First-principles data

| compound | functional | interface energy [J/m^2] |
|---|---|---|
| AuAl₂/Ge(111) Schottky contact | DFT-r2SCAN | 0.75 |
| YCu₅/Ge(111) Schottky contact | DFT-r2SCAN | 0.21 |